First-principles data

We ran transition-state theory on optB88-vdW//r²SCAN+rVV10 on the reaction Hf(OtBu)4 → C16H35HfO4* + H* (by C-H scission; Hf(OtBu)4 = tetrakis(tert-butoxo)hafnium) at a full inhibitor layer of 3-hexyne (bound by hexyne → C6H9* + ½ H2; 3.4 per nm²) on bare W(110) surface (A = 1.48 nm², P = 10 Pa) (remark: not checked against measurements; with estimated vibrations) and found that its activation energy for reaction out of the adsorbed state from the Arrhenius equation at 250 °C is 2.64 eV, its lg(k/s⁻¹) for the reaction starting from the adsorbed state, 250 °C is -15.7, its log10 of the reverse rate constant in s⁻¹ at 250 °C is 9.0 and its log10 of the reactive sticking probability at 250 °C is -26.7. We ran transition-state theory on rev-vdW-DF2//r²SCAN+rVV10 on the reaction [C4H10O3Si]H* + Ru(EtCp)2 → [C4H10O3Si]Ru(EtCp)* + EtCpH (Ru(EtCp)2 = bis(ethylcyclopentadienyl)ruthenium) at a full inhibitor layer of butyltrihydroxysilane (bound by Si(nBu)(OH)3 → SiC4H11O3* + H*; 2.8 per nm²) on methylated amorphous SiO<sub>2</sub> as a model for SiOCH, with 2.8 Si–CH<sub>3</sub> nm⁻² and 1.4 OH nm⁻² (A = 1.45 nm², P = 10 Pa) (remark: not checked against measurements; one patch of a glass that a learned potential made; the slab may have a lower form; with estimated vibrations) and found that its activation energy for reaction out of the adsorbed state from the Arrhenius equation at 250 °C is 2.30 eV, its lg(k/s⁻¹) for the reaction starting from the adsorbed state, 250 °C is -8.9, its log10 of the reverse rate constant in s⁻¹ at 250 °C is 5.4, its Arrhenius desorption energy E<sub>des</sub> of the gaseous product, T = 250 °C is 1.41 eV, its log10 k<sub>des</sub> (k<sub>des</sub> in s⁻¹) for the gaseous product at 250 °C is 5.7 and its log10 of the reactive sticking probability at 250 °C is -21.1. When the reaction F* + SiMe3(NMe2) → NMe2* + SiMe3F (SiMe3(NMe2) = (dimethylamino)trimethylsilane) on amorphous Al2O3 with 7.2 F per nm² (1.11 nm² cell, gas at 10 Pa) is calculated with transition-state theory on optB88-vdW//r²SCAN+rVV10 (remark: r2SCAN+rVV10 missed its lab check on sticking probabilities; one patch of a glass that a learned potential made; other bonds change too; the slab has a lower form), the activation energy for reaction out of the adsorbed state from the Arrhenius equation at 250 °C is 1.79 eV, the lg(k/s⁻¹) for the reaction starting from the adsorbed state, 250 °C is -3.9, the log10 of the reverse rate constant in s⁻¹ at 250 °C is 7.3 and the log10 of the reactive sticking probability at 250 °C is -6.1. We ran transition-state theory on rev-vdW-DF2//r²SCAN+rVV10 on the reaction Ru(tmm)(CO)3 → Ru(tmm)(CO)2* + CO (Ru(tmm)(CO)3 = tricarbonyl(trimethylenemethane)ruthenium) at a full inhibitor layer of 3-hexyne (bound by hexyne + H* → C6H11*; 2.5 per nm²), less one molecule per cell, on amorphous HfO<sub>2</sub> with 6.7 OH per 100 Å² of surface (A = 1.19 nm², P = 10 Pa) (remark: not checked against measurements; one patch of a glass that a learned potential made; with estimated vibrations) and found that its activation energy for reaction out of the adsorbed state from the Arrhenius equation at 250 °C is 2.10 eV, its lg(k/s⁻¹) for the reaction starting from the adsorbed state, 250 °C is -7.1, its log10 of the reverse rate constant in s⁻¹ at 250 °C is 11.3 and its log10 of the reactive sticking probability at 250 °C is -19.1. We ran transition-state theory on r²SCAN+rVV10 on the reaction N-H* + MoO2Cl2 → N-MoO2Cl* + HCl at a full inhibitor layer of methanesulfonic acid (bound by MeSO3H + NH2* → CH3SO3* + NH3; 3.4 per nm²), less one molecule per cell, on a-Si<sub>3</sub>N<sub>4</sub> slab terminated by NH<sub>2</sub> (4.3 nm⁻²) and NH (4.3 nm⁻²) (A = 1.16 nm², P = 10 Pa) (remark: not checked against measurements; its edge-sharing tetrahedra may be unusually reactive; one patch of a glass that a learned potential made; the slab has a lower form; with estimated vibrations) and found that its activation energy for reaction out of the adsorbed state from the Arrhenius equation at 400 °C is 1.59 eV, its log10 of the prefactor of the reaction from the adsorbed state in s⁻¹ at 400 °C is 13.2, its lg(k/s⁻¹) for the reaction starting from the adsorbed state, 400 °C is 1.3, its log10 of the reverse rate constant in s⁻¹ at 400 °C is 8.1 and its log10 of the reactive sticking probability at 400 °C is -8.8. When the reaction toluidine → C7H8N* + H* (by C-H scission, on the surface's metal atoms; toluidine = p-toluidine) on TiN(100) (clean surface) (A = 1.16 nm², P = 10 Pa) is calculated with transition-state theory on rev-vdW-DF2//r²SCAN+rVV10 (remark: this method missed its lab check on sticking probabilities), the activation energy for reaction out of the adsorbed state from the Arrhenius equation at 250 °C is 1.48 eV, the lg(k/s⁻¹) for the reaction starting from the adsorbed state, 250 °C is -1.0, the log10 of the reverse rate constant in s⁻¹ at 250 °C is 7.8 and the log10 of the reactive sticking probability at 250 °C is -7.8. When the reaction [C2H3O2]* + RuCp2 → C5H5* + [C2H3O2]Ru(C5H5)* (RuCp2 = bis(cyclopentadienyl)ruthenium) at a full inhibitor layer of acetic acid (bound by AcOH → C2H3O2* + ½ H2; 7.6 per nm²) on bare Ru(0001) surface (A = 1.57 nm², P = 10 Pa) is calculated with transition-state theory on r²SCAN+rVV10 (remark: not checked against measurements; from a constrained structure, not a true saddle; with estimated vibrations), the activation energy for reaction out of the adsorbed state from the Arrhenius equation at 250 °C is 5.89 eV, the log10 of the prefactor of the reaction from the adsorbed state in s⁻¹ at 250 °C is 12.1, the lg(k/s⁻¹) for the reaction starting from the adsorbed state, 250 °C is -44.7 and the log10 of the reactive sticking probability at 250 °C is -58.4.